{"compound": "Mn2ZnN", "space_group": "C2/m", "method": "r2SCAN meta-GGA", "remark": "metallic, and in good metals electrons carry most of the heat", "Pugh's ductility index (B/G)": 1.28, "P-wave velocity V_P [km/s]": 5.62, "speed of sound (transverse waves) [km/s]": 3.48, "Debye velocity [km/s]": 3.83, "Debye temperature [K]": 500, "amorphous limit of the lattice thermal conductivity [W/(m K)]": 1.3}
{"compound": "Ba6TeSe2S3", "space_group": "C2/m", "method": "r2SCAN+rVV10", "Pugh's ductility index (B/G)": 1.74, "P-wave velocity V_P [km/s]": 3.94, "speed of sound (transverse waves) [km/s]": 2.25, "Debye velocity [km/s]": 2.50, "Debye temperature [K]": 226, "amorphous limit of the lattice thermal conductivity [W/(m K)]": 0.44}
{"compound": "CuScSnS3", "space_group": "P2_1/m", "method": "r2SCAN meta-GGA", "Pugh's ductility index (B/G)": 1.83, "P-wave velocity V_P [km/s]": 4.37, "speed of sound (transverse waves) [km/s]": 2.46, "Debye velocity [km/s]": 2.73, "Debye temperature [K]": 299, "amorphous limit of the lattice thermal conductivity [W/(m K)]": 0.70}
{"compound": "chalcopyrite cadmium tin phosphide", "method": "r2SCAN+rVV10", "Pugh's ductility index (B/G)": 2.17, "P-wave velocity V_P [km/s]": 4.75, "speed of sound (transverse waves) [km/s]": 2.54, "Debye velocity [km/s]": 2.84, "Debye temperature [K]": 288, "amorphous limit of the lattice thermal conductivity [W/(m K)]": 0.64, "measured": "Debye temperature 264 K (chalcopyrite)"}
{"compound": "Ti2PdCu3Al2", "space_group": "P-4m2", "method": "r2SCAN meta-GGA", "remark": "metallic, and in good metals electrons carry most of the heat", "Pugh's ductility index (B/G)": 2.67, "P-wave velocity V_P [km/s]": 5.89, "speed of sound (transverse waves) [km/s]": 2.94, "Debye velocity [km/s]": 3.30, "Debye temperature [K]": 410, "amorphous limit of the lattice thermal conductivity [W/(m K)]": 1.1}
{"compound": "SrTaO3", "space_group": "Pnma", "method": "r2SCAN meta-GGA", "remark": "metallic, and in good metals electrons carry most of the heat", "Pugh's ductility index (B/G)": 2.43, "P-wave velocity V_P [km/s]": 5.91, "speed of sound (transverse waves) [km/s]": 3.05, "Debye velocity [km/s]": 3.42, "Debye temperature [K]": 432, "amorphous limit of the lattice thermal conductivity [W/(m K)]": 1.2}
{"compound": "SrMg2Ag2Ga2", "space_group": "R-3m", "method": "r2SCAN meta-GGA", "remark": "metallic, and in good metals electrons carry most of the heat", "Pugh's ductility index (B/G)": 1.98, "P-wave velocity V_P [km/s]": 3.81, "speed of sound (transverse waves) [km/s]": 2.09, "Debye velocity [km/s]": 2.33, "Debye temperature [K]": 247, "amorphous limit of the lattice thermal conductivity [W/(m K)]": 0.56}
{"compound": "Ni5GeSe2", "space_group": "I4/mmm", "method": "r2SCAN+rVV10", "remark": "metallic, and in good metals electrons carry most of the heat", "Pugh's ductility index (B/G)": 1.40, "P-wave velocity V_P [km/s]": 4.00, "speed of sound (transverse waves) [km/s]": 2.42, "Debye velocity [km/s]": 2.67, "Debye temperature [K]": 328, "amorphous limit of the lattice thermal conductivity [W/(m K)]": 0.83}
{"compound": "CoRh8", "space_group": "I4/mmm", "method": "r2SCAN meta-GGA", "remark": "metallic, and in good metals electrons carry most of the heat", "Pugh's ductility index (B/G)": 1.82, "P-wave velocity V_P [km/s]": 6.18, "speed of sound (transverse waves) [km/s]": 3.48, "Debye velocity [km/s]": 3.87, "Debye temperature [K]": 484, "amorphous limit of the lattice thermal conductivity [W/(m K)]": 1.3}
{"compound": "Ti4InGaN2", "space_group": "P-6m2", "method": "r2SCAN meta-GGA", "remark": "metallic, and in good metals electrons carry most of the heat", "Pugh's ductility index (B/G)": 1.48, "P-wave velocity V_P [km/s]": 7.08, "speed of sound (transverse waves) [km/s]": 4.22, "Debye velocity [km/s]": 4.67, "Debye temperature [K]": 583, "amorphous limit of the lattice thermal conductivity [W/(m K)]": 1.5}
{"compound": "BaRhGa2", "space_group": "Cmcm", "method": "r2SCAN meta-GGA", "remark": "metallic, and in good metals electrons carry most of the heat", "Pugh's ductility index (B/G)": 2.35, "P-wave velocity V_P [km/s]": 3.73, "speed of sound (transverse waves) [km/s]": 1.95, "Debye velocity [km/s]": 2.18, "Debye temperature [K]": 227, "amorphous limit of the lattice thermal conductivity [W/(m K)]": 0.52}
{"compound": "La3TiAs5", "space_group": "P63/mcm", "method": "r2SCAN meta-GGA", "remark": "metallic, and in good metals electrons carry most of the heat", "Pugh's ductility index (B/G)": 1.80, "P-wave velocity V_P [km/s]": 4.39, "speed of sound (transverse waves) [km/s]": 2.48, "Debye velocity [km/s]": 2.76, "Debye temperature [K]": 287, "amorphous limit of the lattice thermal conductivity [W/(m K)]": 0.64}
{"compound": "La2Y3In", "space_group": "Cmmm", "method": "r2SCAN meta-GGA", "remark": "metallic, and in good metals electrons carry most of the heat", "Pugh's ductility index (B/G)": 1.69, "P-wave velocity V_P [km/s]": 3.42, "speed of sound (transverse waves) [km/s]": 1.97, "Debye velocity [km/s]": 2.18, "Debye temperature [K]": 203, "amorphous limit of the lattice thermal conductivity [W/(m K)]": 0.40}
{"compound": "BaNiPu2S4", "space_group": "Cmcm", "method": "r2SCAN meta-GGA", "Pugh's ductility index (B/G)": 1.81, "P-wave velocity V_P [km/s]": 4.02, "speed of sound (transverse waves) [km/s]": 2.27, "Debye velocity [km/s]": 2.53, "Debye temperature [K]": 264, "amorphous limit of the lattice thermal conductivity [W/(m K)]": 0.59}
{"compound": "Sc4Rh2Cu", "space_group": "R-3m", "method": "r2SCAN meta-GGA", "remark": "metallic, and in good metals electrons carry most of the heat", "Pugh's ductility index (B/G)": 3.00, "P-wave velocity V_P [km/s]": 5.18, "speed of sound (transverse waves) [km/s]": 2.49, "Debye velocity [km/s]": 2.80, "Debye temperature [K]": 314, "amorphous limit of the lattice thermal conductivity [W/(m K)]": 0.80}
{"compound": "CaFeSi2", "space_group": "P2_1/m", "method": "r2SCAN meta-GGA", "remark": "metallic, and in good metals electrons carry most of the heat", "Pugh's ductility index (B/G)": 1.35, "P-wave velocity V_P [km/s]": 6.86, "speed of sound (transverse waves) [km/s]": 4.19, "Debye velocity [km/s]": 4.63, "Debye temperature [K]": 534, "amorphous limit of the lattice thermal conductivity [W/(m K)]": 1.3}